compound	space group	case	functional	remark	result
La2Pd4Sb3As	P-4m2	neutral Sb-on-Pd antisite (site 3 of 3), 30-atom cell, from the pure elements	PET-MAD-S 1.6 (machine-learned potential)	-	defect formation energy 2.55 eV
CuP₂	P2₁/c, #14	(001) surface, 10.3 Å thick film	PBEsol	-	workfunction 5.27 eV
Y₂Co₂IrRh	C2/m, #12	-	PBEsol+SOC	not the ground state	magnetic moment per atom 0.21 Bohr magnetons per atom
BaBOF3	P21/c	-	DD-RSH-CAM	-	theoretical maximum bandgap in the neighbourhood of the Fermi energy 12.06 eV; theoretical gap between the highest occupied and lowest unoccupied levels 12.06 eV